First-principles data

AgTi3 (Pm-3n, cubic), -3% (001) biaxial strain, out-of-plane dimension fixed by LDA => theoretical band gap 0.0 eV
Sr2NaO6I (Fm-3m, cubic) by PBEsol => theoretical band gap 2.7 eV
Al4CoNiIr2 (Cmmm, orthorhombic) by r2SCAN+rVV10 => theoretical band gap 0.0 eV
MgVI4 (R-3m) by PBE0 (remark: doubtful: the k-points may have missed a band edge, or a crossing of bands) => theoretical band gap 4.4 eV
SrIrF6 (R-3) by HSE06 (remark: doubtful) => theoretical band gap 2.1 eV
BiNbO4 (C2/c), +2% biaxial strain in the (001) plane, other dimensions held by vdW-DF-cx => theoretical band gap 2.7 eV; vs experiment: unstrained BiNbO4 (phase not stated): band gap = 2.6 eV
AlZn2Y4Mg (R-3m, rhombohedral) by HSE06 => theoretical band gap 0.0 eV
alpha-quartz germanium oxide, +0.8% uniaxial deformation along [1-100] by HSE12s => theoretical band gap 5.9 eV; vs experiment: unstrained GeO2 (hexagonal, quartz type, P3121): band gap = 6.6 eV
GaCd3Au4Mg4 (P-43m, cubic) by r2SCAN => theoretical band gap 0.0 eV
MoAl2Sr3O9 (P-3m1, trigonal) by r2SCAN => theoretical band gap 1.7 eV
Zr3NiO (Cmcm) by PBEsol+DMFT => theoretical band gap 0.0 eV
AlAg6Mg (P-6m2, hexagonal) by LDA => theoretical band gap 0.0 eV
Rb4HIBr2 (P2/m, monoclinic) by N12-SX => theoretical band gap 4.1 eV
HfZr3Zn2 (P4mm) by HSE06 => theoretical band gap 0.0 eV
Be4ZrTi (Immm) by HISS => theoretical band gap 0.0 eV
BiIrHf (F-43m, cubic), with the lattice vectors of HfCoBi by r2SCAN => theoretical band gap 0.9 eV